FeCaGe2O6(0 0 1) [C2/c], 5.2 Å film; r2SCAN meta-GGA; E_surf: 0.86 J m-2
InZn2AuLa(1 0 0) [I-4m2], 8.7 Å film; SevenNet-l3i5 (machine-learned potential); E_surf: 0.60 J m-2
BiTi2(1 0 0) [I4/mmm], 6.1 Å film; DFT (PBEsol); E_surf: 1.45 J m-2
PbFrCO3F(11-20) [P-6m2], 5.4 Å film; DFT (PBEsol); E_surf: 0.18 J m-2
AgIn8 [I4/mmm], (110) surface, 13.9 Å film; HSE03 (remark: doubtful: it includes the strain energy of another functional's geometry); E_surf: 0.35 J m-2
InPS2Se2(1 0 0) [C2], 5.9 Å film; DFT (PBEsol); E_surf: 0.32 J m-2
PdCsTe(0 1 0) [C2/m], 9.1 Å film; HSE06 hybrid DFT (remark: doubtful: it includes the strain energy of another functional's geometry); E_surf: 0.52 J m-2
HgK2Cl4(0 1 0) [C2/m], 10.4 Å film; WC (remark: doubtful: it includes the strain energy of another functional's geometry); E_surf: 0.16 J m-2
Zr6C3N2(1 1 0) [C2/m], 4.7 Å film; HSE06 hybrid DFT (remark: doubtful: it includes the strain energy of another functional's geometry); E_surf: 2.61 J m-2
Hf2RuAu6 [C2/m], (001) surface, 12.4 Å film; DFT (PBEsol); E_surf: 1.62 J m-2
SnTi4C2Se(11-20) [P-6m2], 6.4 Å film; HSE06 hybrid DFT (remark: doubtful: it includes the strain energy of another functional's geometry); E_surf: 2.11 J m-2
Al4GaPt(1 1 0) [I41/amd], 6.3 Å film; r2SCAN+SOC; E_surf: 1.35 J m-2
Al2Ge2O7(0 1 0) [P21/c], 9.6 Å film; HSE06 hybrid DFT (remark: doubtful: it includes the strain energy of another functional's geometry); E_surf: 1.11 J m-2
IrY3(0 1 0) [Pnma], 9.2 Å film; optPBE-vdW (remark: doubtful: it includes the strain energy of another functional's geometry); E_surf: 1.05 J m-2
Al3Ni(0 0 1) [Pnma], 4.8 Å film; SevenNet-0 (machine-learned potential); E_surf: 0.85 J m-2
Zr3O(11-20) [P6322], 8.4 Å film; HSE06 hybrid DFT (remark: doubtful: it includes the strain energy of another functional's geometry); E_surf: 2.42 J m-2